First-principles data

WF on tetragonal WSi2(112) with Si termination | optB88-vdW//rev-vdW-DF2 (remark: the same calculation in rev-vdW-DF2 missed its lab check) | formation energy with W(s), HF(g) and H2(g) as reference states: -0.88 eV
self-adatom on Ir(111) precovered with 3.9 I atoms nm⁻², surface cell area 1.03 nm² | optB88-vdW//rev-vdW-DF2 (remark: the same calculation in rev-vdW-DF2 missed its lab check on clean surfaces) | formation energy referenced to solid Ir: 1.36 eV | weakening of adsorption relative to the clean surface (positive if weaker): -0.38 eV
CH3C(C)CH adsorbed on CN-precovered Ru(0001) with 2.0 CN per nm², surface cell area 1.02 nm² | rev-vdW-DF2 (remark: this method missed its lab check on clean surfaces) | formation energy w.r.t. CH4(g) + H2(g): 2.91 eV | weakening of adsorption relative to the clean surface (positive if weaker): 0.01 eV
Ir(C2H4)(CO)3 adsorbate on the Al/Ir-terminated IrAl(110) facet | r2SCAN+rVV10//rev-vdW-DF2 (remark: the same calculation in rev-vdW-DF2 missed its lab check) | formation energy w.r.t. Ir(s) + CH4(g) + H2O(g) + H2(g): 5.79 eV
interstitial O in amorphous InGaZnO4 (cooled at 3 K/ps), at a site where it rests at charge 0 as a peroxide ion, with O bonded to Ga at 2.04 Å, Zn at 2.13 Å, In at 2.27 Å, and O bonded to In at 2.16 Å, In at 2.20 Å, Fermi level at the conduction band minimum, against ½O2 | hybrid DFT (HSE06) (remark: a learned potential made the glass; not checked against measurements, and a related check on crystals missed; one site in one model; includes a lasting rearrangement of the glass) | defect formation energy, q = 0: 0.63 eV
O interstitial in amorphous Ga-Zn-O (Ga:Zn = 1:5), site whose q = 0 relaxed structure is a peroxide, cation distances 1.94 Å (Ga), 2.05 Å (Zn) and 2.23 Å (Zn) for one O, 1.97 and 2.14 Å (both Zn) for the other, n-type limit with EF at the CBM, ½O2 reservoir | DFT (r2SCAN) (remark: a learned potential made the glass; not checked against measurements, and a related check on crystals missed; a single hole may be bound too weakly; one site in one model; a lower form of another sort isn't counted) | defect formation energy, q = -1: 0.01 eV
molecule of N2 occupying an interstice in an amorphous oxide of In and Zn in the atomic ratio 5:1, next to a cavity, relaxed structure at charge 0: N2 molecule bound to In through one N at 2.61 Å, other N not metal-bound, EF at CBM, vs. N2(g) | hybrid DFT (HSE06) (remark: a learned potential made the glass; not checked against measurements; without dispersion; one site in one model) | defect formation energy, q = 0: 1.24 eV
Ti(CH3NCH2)(N(CH3)2)Cl2 adsorbed on Al-terminated γ-TiAl(110) | rev-vdW-DF2 (remark: this method missed its lab check) | energy of formation from Ti(s), CH4(g), NH3(g), HCl(g) and H2(g): -1.72 eV
one added water molecule (whole or as two hydroxyls) in amorphous In-Ga-Zn oxide (In:Ga:Zn = 1:1:4), mean over sites beside voids, Fermi level at the conduction band minimum, against water vapour | HISS (remark: a learned potential made the glass; not checked against measurements, and a related check on crystals missed; without dispersion) | formation energy (charge 0, as two hydroxyls): -1.27 eV | formation energy (charge 0, as a whole molecule): -0.48 eV
CH2CHCH/PtSi(011), Si-terminated, axes b < a < c | RPBE//rev-vdW-DF2 (remark: the same calculation in rev-vdW-DF2 missed its lab check) | formation energy w.r.t. CH4(g) + H2(g): 2.74 eV
SiBrCH3 adsorbed on Si-terminated hexagonal MoSi2(10-11) | RPBE//rev-vdW-DF2 (remark: the same calculation in rev-vdW-DF2 missed its lab check; some starts fell apart, so it may be short-lived) | reaction energy of formation from gaseous CH4, SiH4, HBr and H2: -0.70 eV
self-adatom on Rh(111) precovered with 23.8 B atoms nm⁻², surface cell area 1.01 nm² | rev-vdW-DF2 (remark: this method missed its lab check on clean surfaces; the surface itself rearranges; the layer rearranges into a lower form than its reference; an adsorbed state may be short-lived; the layer has a lower arrangement that the search missed) | formation energy referenced to solid Rh: -0.19 eV | weakening of adsorption relative to the clean surface (positive if weaker): -1.74 eV
fluorine interstitial defect in amorphous In-Ga-Zn oxide of metal composition In:Ga:Zn = 1:4:1, fluoride site at q = -1, bond lengths F–Ga 1.98 and 2.32 Å, F–In 2.20 Å, EF at the CBM, referenced to ½F2 | DD-PBE0 (remark: a learned potential made the glass; not checked against measurements; one site in one model; includes a lasting rearrangement of the glass) | defect formation energy, q = -1: -4.17 eV
Mo(CO)(ads) on N-precovered Mo(110) with an N areal density of 10.7 × 10^14 cm⁻², surface cell area 1.12 nm² | optB88-vdW//rev-vdW-DF2 (remark: the same calculation in rev-vdW-DF2 missed its lab check on clean surfaces; the surface itself rearranges; the layer has a lower arrangement that the search missed) | formation energy w.r.t. Mo(s) + CH4(g) + H2O(g) + H2(g): 0.78 eV | weakening of adsorption relative to the clean surface (positive if weaker): -0.81 eV
HCO adsorbed on Si-terminated C54-TiSi2(111) | rev-vdW-DF2 (remark: this method missed its lab check; some starts fell apart, so it may be short-lived) | E_form (ref. CH4(g), H2O(g), H2(g)): 1.31 eV
chlorine substituting for oxygen in amorphous indium gallium zinc oxide (In:Ga:Zn = 4:2:3), replacing O that had bonds to Ga (1.82 Å), Zn (1.97 and 2.02 Å) and In (2.26 Å), n-type limit (EF at CBM), ½Cl2 and ½O2 reservoirs | hybrid DFT (HSE06) (remark: a learned potential made the glass; not checked against measurements; one site in one model; includes a lasting rearrangement of the glass) | defect formation energy, q = +1: 1.92 eV | defect formation energy, q = -1: 3.50 eV
molecule of O2 occupying an interstice in an amorphous oxide of In and Ga in the atomic ratio 3:1, at a site beside a void where it rests at charge 0 as a triplet O2 molecule, with O bonded to In at 2.64 Å, and O bonded to In at 2.51 Å, In at 2.51 Å, Fermi level at the conduction band minimum, against O2 gas | DD-PBE0 (remark: a learned potential made the glass; not checked against measurements, and a related check on crystals missed; without dispersion; one site in one model) | defect formation energy, q = 0: 1.63 eV
one F atom replacing one O atom in amorphous In-Ga oxide (In:Ga atomic ratio 2:1), former O site (4 × In, originally 2.16, 2.17, 2.25, 2.30 Å), EF at CB edge, vs. 1/2 F2 and 1/2 O2 | HSE06 (relaxed in HSE06) (remark: a learned potential made the glass; not checked against measurements; one site in one model; may include the glass's own relaxation; includes a lasting rearrangement of the glass) | defect formation energy, q = -1: 1.40 eV
CH3CNC adsorbed on Ni-terminated δ-Ni2Si(100) (axes b < a < c) | r2SCAN+rVV10//rev-vdW-DF2 (remark: the same calculation in rev-vdW-DF2 missed its lab check) | E_form (ref. CH4(g), NH3(g), H2(g)): 4.69 eV
O vacancy near the amorphous HfO2/amorphous In2O3 interface, layer: amorphous In2O3, distance from interface 2: 0.3 Å, bonded atoms: 2 Hf + 2 In, Fermi level: VBM of a-In2O3, reference: O2 molecules | HISS (remark: one site in one model; the defect moves or rebonds away from this site; not converged with the cell's size; a lower structure may be missing; not checked against measurements) | formation energy (q = +2): -3.46 eV
interstitial H near the interface of Al2O3 on As-terminated In0.5Ga0.5As(001), 1.3 Å into the In0.5Ga0.5As from interface 2, the lower As-terminated (001) face of In0.5Ga0.5As against Al2O3, bonded to 1 As at charge +1, bonded to 1 As at charge -1, Fermi level at the VBM of In0.5Ga0.5As, against H2 molecules | hybrid DFT (HSE06) (remark: one site in one model; a charge may be bound only by the small cell; not checked against measurements) | formation energy (q = 0): 0.11 eV
Cl on O's site in amorphous In-Ga-Zn oxide (In:Ga:Zn = 2:2:1), at an O site originally bonded to Ga at 1.82 Å, Ga at 1.86 Å, Zn at 1.95 Å, Fermi level at the conduction band minimum, against ½Cl2 and ½O2 | hybrid DFT (HSE06) (remark: a learned potential made the glass; not checked against measurements; one site in one model) | defect formation energy, q = +1: 2.06 eV
CH3NH on Al-terminated Al3Ti(110) | RPBE//rev-vdW-DF2 (remark: the same calculation in rev-vdW-DF2 missed its lab check) | E_form (ref. CH4(g), NH3(g), H2(g)): 0.50 eV
W(110) with adsorbed CH3C(C)CH2 | rev-vdW-DF2 (remark: this method missed its lab check) | formation energy w.r.t. CH4(g) + H2(g): 2.08 eV
SiH2N(C(CH3)(NCH(CH3)2))(CH(CH3)2)(ads) on Co(0001) | optB88-vdW//rev-vdW-DF2 (remark: the same calculation in rev-vdW-DF2 missed its lab check) | reaction energy of formation from gaseous CH4, NH3, SiH4 and H2: 4.05 eV
Ti(CH3NCH2) adsorbate on the N/Ti-terminated TiN(100) facet | rev-vdW-DF2 (remark: this method missed its lab check) | formation energy w.r.t. Ti(s) + CH4(g) + NH3(g) + H2(g): 2.55 eV
nitrogen substituting for oxygen in amorphous indium gallium zinc oxide (In:Ga:Zn = 1:3:2), at an O site with original bond lengths of 1.84 and 1.85 Å (Ga–O) and 1.99 Å (Zn–O), EF at the CBM, relative to ½N2 and ½O2 | DD-PBE0 (remark: a learned potential made the glass; not checked against measurements, and a related check on crystals missed; a single hole may be bound too weakly; one site in one model) | defect formation energy, q = 0: 4.54 eV
one added water molecule (whole or as two hydroxyls) in amorphous Ga2O3, at a site beside a void where it rests at charge 0 as two hydroxyls, with O bonded to Ga at 1.89 Å, Ga at 1.92 Å, and O bonded to Ga at 1.93 Å, Ga at 2.14 Å, Fermi level at the conduction band minimum, against water vapour | DD-PBE0 (remark: a learned potential made the glass; not checked against measurements, and a related check on crystals missed; without dispersion; one site in one model) | defect formation energy, q = 0: -1.51 eV
O interstitial in amorphous In-Zn-O (In:Zn = 1:1), where the defect of charge 0 is a peroxide species, first O coordinated to Zn at 1.96 Å and In at 2.13 Å, second to Zn at 1.92 Å and In at 2.35 Å, EF at the bottom of the conduction band, with respect to 1/2 O2 | HISS (remark: a learned potential made the glass; not checked against measurements, and a related check on crystals missed; one site in one model) | defect formation energy, q = 0: 0.78 eV | defect formation energy, q = -2: -1.33 eV
interstitial O in amorphous In-Ga oxide (In:Ga = 1:1), at a site where it rests at charge 0 as a peroxide ion, with O bonded to Ga at 1.93 Å, and O bonded to Ga at 1.87 Å, Ga at 1.91 Å, Fermi level at the conduction band minimum, against ½O2 | hybrid DFT (HSE06) (remark: a learned potential made the glass; not checked against measurements, and a related check on crystals missed; one site in one model) | defect formation energy, q = 0: 1.39 eV | defect formation energy, q = -2: -0.59 eV
Rh(C2H5)F2 adsorbate on the Al/Rh-terminated RhAl(110) facet | RPBE//rev-vdW-DF2 (remark: the same calculation in rev-vdW-DF2 missed its lab check) | formation energy w.r.t. Rh(s) + CH4(g) + HF(g) + H2(g): 1.45 eV
molecule of N2 occupying an interstice in an amorphous oxide of Ga and Zn in the atomic ratio 2:1, at the edge of a void, where it stays intact as N2 at net charge 0, neither N attached to a metal, electron chemical potential at the CBM, N2 gas reservoir | DD-PBE0 (remark: a learned potential made the glass; not checked against measurements; without dispersion; one site in one model) | defect formation energy, q = 0: 0.51 eV